DFT results

According to vdW-DF, Mn substituting for Pd in PdSe2 (space group Pa-3) (1 in 8) has a density of states within about 0.4 eV of the Fermi energy of 0.581 states/eV per atom.

According to DFT-PBEsol, the point defect Ti_{Cr} (site 2 of 2) in rhombohedral MgCr₄S₈ (space group No. 166) (1 in 8) has a density of states within about 0.4 eV of the Fermi energy of 0.457 states/eV per atom, a DOS spin polarization near E_F of 81.30 %, a net μ_spin per cell of 17.98 Bohr magnetons and a highest spin magnetic moment among all atomic sites of 2.559 Bohr magnetons.

According to rVV10, the point defect As_{Se} (site 9 of 10) in trigonal TaTi₂Sn₂Se₁₀ (space group No. 156) (1 in 30) has a density of states within about 0.4 eV of the Fermi energy of 0.448 states/eV per atom.

According to rev-vdW-DF2, orthorhombic YPd₅Al₂ (space group No. 69) (remark: doubtful) has a density of states within about 0.4 eV of the Fermi energy of 0.265 states/eV per atom.

According to DFT-r2SCAN, Al substituting for Mg in BaMg2Au4Zn (space group R-3m) (12.5% Al) has a density of states within about 0.4 eV of the Fermi energy of 0.360 states/eV per atom.

According to DFT-HSE06, monoclinic MnFe₆Co₇ (space group No. 10) has a density of states within about 0.4 eV of the Fermi energy of 0.281 states/eV per atom, a DOS spin polarization near E_F of -23.06 % and a highest spin magnetic moment among all atomic sites of 3.620 Bohr magnetons.

According to vdW-DF2, the point defect Sb_{Bi} in tetragonal ZrPd₆Bi (space group No. 123) (1 in 4) has a density of states within about 0.4 eV of the Fermi energy of 0.441 states/eV per atom.

According to sX-LDA, Al substituting for Pt in MgHfPtZn (space group F-43m) (25% Al) has a density of states within about 0.4 eV of the Fermi energy of 0.306 states/eV per atom.

According to DFT-PBEsol, the point defect As_{Si} in monoclinic EuPt₂Si₂ (space group No. 12) (1 in 12) has a density of states within about 0.4 eV of the Fermi energy of 1.486 states/eV per atom, a net μ_spin per cell of 0.049 Bohr magnetons and a highest spin magnetic moment among all atomic sites of 6.645 Bohr magnetons.

According to DFT-HSE06, a neutral Ba-on-Ta antisite in Ba3ScTa2O9 (space group P-3m1) (30-atom cell) has a density of states within about 0.4 eV of the Fermi energy of 0.136 states/eV per atom.

According to rVV10, the point defect In_{Hf} (site 2 of 4) in monoclinic Hf₄SSeTe₆ (space group No. 6) (12.5% In) has a density of states within about 0.4 eV of the Fermi energy of 0.400 states/eV per atom.

According to DFT-PBEsol, Yb2Pd3Ir (space group R-3m) (remark: doubtful: two programs disagree under PBEsol) has a density of states within about 0.4 eV of the Fermi energy of 5.196 states/eV per atom and an energy of mixing ΔE_mix (reference states: YbIr₂ and YbPd₂, both in space group Fd3̄m) of 49.62 meV/atom.

According to HISS, Pt3PdTe8 (space group C2/m) has a density of states within about 0.4 eV of the Fermi energy of 0.274 states/eV per atom.

At the DFT-HSE06 level, tetragonal Ba₂WAlO₆ (space group No. 139) shows a density of states within about 0.4 eV of the Fermi energy of 0.402 states/eV per atom.

According to BEEF-vdW, beta-PdCu (remark: doubtful: the average over energy may be far from the value at the Fermi level itself, and can even change the other way) has a density of states within about 0.4 eV of the Fermi energy of 1.090 states/eV per atom.

At the DFT-HSE06 level, the point defect La_{Ba} in tetragonal Ba₂AuGa₃Al₄ (space group No. 115) (1 in 8) shows a density of states within about 0.4 eV of the Fermi energy of 0.271 states/eV per atom.